Task: estimate the r²SCAN result for a Zn-for-Al substitution in ScW₂Al₄ (I4/mmm, No. 139) (site fraction 1/16).
Answer: density of states within about 0.4 eV of the Fermi level 0.424 states/eV per atom

Task: estimate the vdW-DF3-opt1 result for a Ta-for-vanadium substitution in NbVCu₂Ge₄ (P4mm, No. 99) (site fraction 1/4).
Answer: density of states within about 0.4 eV of the Fermi level 0.323 states/eV per atom

Q: What does HSE06 give for a Na substitutional in bcc Mo (site fraction 1/32) (remark: doubtful)?
A: The density of states within about 0.4 eV of the Fermi level is 0.431 states/eV per atom.

Task: estimate the GGA-PBEsol result for a Ru-for-Pt substitution (site 3 of 4) in TiPt₄Pd₃Si₈ (Pm, No. 6) (site fraction 1/8).
Answer: density of states within about 0.4 eV of the Fermi level 0.386 states/eV per atom

Task: estimate the MS-PBEl result for Zr₂CoNiSi₂ (Pmc2₁, No. 26).
Answer: density of states within about 0.4 eV of the Fermi level 0.616 states/eV per atom

Task: estimate the rev-vdW-DF2 result for a Pd-for-Pt substitution (site 1 of 2) in Ti₆Pt₇Al₁₆ (Fm3̄m, No. 225) (site fraction 1/7).
Answer: density of states within about 0.4 eV of the Fermi level 0.358 states/eV per atom

Q: What does r²SCAN give for a neutral Mo-on-Pd antisite (next to 2 Mg, 2 Mo and 8 Pd) in MgMoPd6 (P4/mmm) (32-atom cell)?
A: The density of states within about 0.4 eV of the Fermi level is 0.583 states/eV per atom.

Q: What does GGA-PBEsol give for a Cd-for-Al substitution (site 6 of 10) in AgAl₅ (P3m1, No. 156) (site fraction 1/40)?
A: The density of states within about 0.4 eV of the Fermi level is 0.370 states/eV per atom.